transition-state theory on r2SCAN+rVV10 run on hydroxylated monoclinic ZrO2(-111), with 4.5 bridging OH per nm², carrying the product of Mo(CO)6 → Mo(CO)5* + CO, H2 adsorbed, A = 1.33 nm² per cell (remark: not checked against measurements) finished: log10 of the rate constant of molecular desorption in s⁻¹ (150 °C) = 12.8
transition-state theory on rev-vdW-DF2//r2SCAN+rVV10 run on clean Mo(110), Mo(CO)6 adsorbed on a full inhibitor layer of C6H6 (bound by C6H6 → C6H5* + ½ H2; 2.6 per nm²), A = 1.54 nm² per cell (remark: not checked against measurements; it binds more strongly between the inhibitors; with estimated vibrations) finished: log10 of the rate constant of molecular desorption in s⁻¹ (150 °C) = 12.5
transition-state theory on ωB97M-V//r2SCAN+rVV10 run on (101) surface of α-cristobalite SiO₂ at a coverage of 4.9 OCH₃ nm⁻², butanethiol adsorbed, A = 1.63 nm² per cell (remark: not checked against measurements) finished: log10 of the rate constant of molecular desorption in s⁻¹ (150 °C) = 11.9, log10 of the rate constant of molecular desorption in s⁻¹ (250 °C) = 12.9
transition-state theory on optB88-vdW//r2SCAN+rVV10 run on clean W(110), Mo(CO)6 adsorbed on a full inhibitor layer of ethanol (bound by EtOH → C2H5O* + ½ H2; 6.7 per nm²), A = 1.48 nm² per cell (remark: not checked against measurements; it binds more strongly between the inhibitors; with estimated vibrations) finished: log10 of the rate constant of molecular desorption in s⁻¹ (150 °C) = 11.3, log10 of the rate constant of molecular desorption in s⁻¹ (250 °C) = 12.3, log10 of the rate constant of molecular desorption in s⁻¹ (350 °C) = 13.0
transition-state theory on rev-vdW-DF2//r2SCAN+rVV10 run on clean Cu(111), methoxo(methyl)bis(methylcyclopentadienyl)hafnium adsorbed on a full inhibitor layer of 3-hexyne (bound by hexyne → C6H9* + ½ H2; 2.7 per nm²), A = 1.48 nm² per cell (remark: not checked against measurements; with estimated vibrations) finished: log10 of the rate constant of molecular desorption in s⁻¹ (150 °C) = 12.7
transition-state theory on HSE06-D3(BJ)//r2SCAN+rVV10 run on AlN(0001) fully covered by NH₂ and NH₃ in a 3:1 ratio, one per top Al site, tetrakis(dimethylamido)hafnium adsorbed, A = 1.00 nm² per cell (remark: not checked against measurements; the polar slab has an unscreened field) finished: log10 of the rate constant of molecular desorption in s⁻¹ (150 °C) = 11.6
transition-state theory on HSE06-D3(BJ)//r2SCAN+rVV10 run on NH₂/NH-terminated amorphous Si₃N₄ (4.3 NH₂/nm², 4.3 NH/nm²), MoCl5 adsorbed on a full inhibitor layer of benzoic acid (bound by PhCOOH + NH2* → C7H5O2* + NH3; 4.3 per nm²), A = 1.16 nm² per cell (remark: not checked against measurements; its electronic state is in doubt; one patch of a glass that a learned potential made; the slab has a lower form; with estimated vibrations) finished: log10 of the rate constant of molecular desorption in s⁻¹ (250 °C) = 12.5
transition-state theory on rev-vdW-DF2//r2SCAN+rVV10 run on TiN(111) slab with F adatoms filling all the positions that would continue the N sublattice, H2 adsorbed, A = 0.93 nm² per cell (remark: not checked against measurements) finished: log10 of the rate constant of molecular desorption in s⁻¹ (150 °C) = 11.9, log10 of the rate constant of molecular desorption in s⁻¹ (250 °C) = 11.8, log10 of the rate constant of molecular desorption in s⁻¹ (350 °C) = 11.7, log10 of the rate constant of molecular desorption in s⁻¹ (450 °C) = 11.6